Calculated properties

ωB97M-V//ωB97X-D3(BJ) predicts that the gas-phase dissociation CrCl2⁻ → CrCl⁻ + Cl (remark: not checked against measurements; a ground state's spin is unsure) has a ΔE of dissociation at 0 K of 5.30 eV.

ωB97M-V//ωB97X-D3(BJ) gives gas-phase elimination of atomic chlorine from HfCl3(NCO)⁺ yielding HfCl2(NCO)⁺ (remark: not checked against measurements) a ΔE of dissociation at 0 K of 1.76 eV.

ωB97M-V//ωB97X-D3(BJ) gives the gas-phase reaction BCl(OH2)⁻ → BCl⁻ + H2O (remark: not checked against measurements; the ion is at best metastable) a ΔE of dissociation at 0 K of 0.53 eV.

ωB97M-V//ωB97X-D3(BJ) gives the gas-phase dissociation OAc⁺ (rearranged) → CO2 + CH3⁺ (parent molecule: the neutral radical of the acetato ligand) (remark: not checked against measurements) a ΔE of dissociation at 0 K of 1.51 eV.

ωB97M-V//ωB97X-D3(BJ) gives the gas-phase dissociation AlH(OiPr)⁻ → AlH + OiPr⁻ (remark: not checked against measurements) a ΔE of dissociation at 0 K of 2.84 eV.

ωB97M-V//ωB97X-D3(BJ) predicts that the gas-phase dissociation TaCl2(OMe)⁻ → TaCl2 + OCH3⁻ (remark: not checked against measurements; a ground state's spin is unsure) has a ΔE of dissociation at 0 K of 4.43 eV.

ωB97M-V//ωB97X-D3(BJ) predicts that the gas-phase fragmentation of the loose ion–neutral complex CH2ClI⁻ to I⁻ + CH2Cl (remark: not checked against measurements) has a ΔE of dissociation at 0 K of 0.27 eV.

ωB97M-V//ωB97X-D3(BJ) gives removal of one neutral oxygen atom from gaseous CrO2F⁻ to leave CrOF⁻ (remark: not checked against measurements; unsure, as CCSD(T) disagrees; the double hybrid and the other functionals disagree) a ΔE of dissociation at 0 K of 5.94 eV.

ωB97M-V//ωB97X-D3(BJ) gives the dissociation of rearranged WHCl5⁺ into WHCl4 and Cl⁺ in the gas phase (remark: not checked against measurements) a ΔE of dissociation at 0 K of 7.71 eV.

ωB97M-V//ωB97X-D3(BJ) gives the gas-phase dissociation AlMe2(CH2tBu)⁺ → AlMe(CH2tBu) + CH3⁺ (remark: not checked against measurements) a ΔE of dissociation at 0 K of 5.19 eV.

ωB97M-V//ωB97X-D3(BJ) predicts that removal of one neutral iodine atom from gaseous InFI⁻ to leave InF⁻ (remark: not checked against measurements) has a ΔE of dissociation at 0 K of 3.71 eV.

ωB97M-V//ωB97X-D3(BJ) gives the gas-phase reaction IrO(OH)⁻ → IrO⁻ + OH (remark: not checked against measurements) a ΔE of dissociation at 0 K of 4.45 eV.